Simulation summary

We ran PET-OMat-S (machine-learned potential) on La3Co2Si2N3 (I4/mmm) and found that its bulk modulus B is 136 GPa.

When the (010) surface of Sn2Ge3Te5 (Cm) (8.5 Å film) is calculated with HISS, the EA is 3.9 eV.

When the point defect Sn_Mg in BaCa4Mg (P4/mmm) (substitution level 1/4) is calculated with r2SCAN meta-GGA, the lattice parameter along the a axis is 4.052 Å, the unit-cell edge length c is 15.43 Å, the average of the 8 shortest interatomic distances from the doping site is 3.355 Å and the ΔV_atom/V_atom is -1.186 %.

When the point defect Zr_Ca (7-fold site) in Ca5Ir3O12 (P-62m) (substitution level 1/10) is calculated with DFT (PBEsol) (remark: doubtful: the average over energy may be far from the value at the Fermi level itself, and can even change the other way), the DOS within ~0.4 eV of EF is 0.466 states/eV per atom.

When LuH2O2Cl (Pnma) is calculated with HSE06 hybrid DFT, the calculated widest DOS gap near the Fermi level EF is 6.442 eV and the calculated HOMO-LUMO gap is 6.442 eV.

We ran DFT (PBEsol) on a (010)-oriented AgZnGaTe3 surface (Cm) (6.5 Å thick film) and found that its VBM depth below vacuum is 5.1 eV.

We ran DFT (PBEsol) on the point defect Bi_Zr (next to 3 C and 3 N) in Hf5Zr2C3N4 (Cm) (substitution level 1/6) and found that its DOS within ~0.4 eV of EF is 0.227 states/eV per atom.

When a (100)-oriented Mg5Sb surface (Cmmm) (4.4 Å thick film) is calculated with MACE-MPA-0 (machine-learned potential), the surface formation energy is 0.6 J m⁻².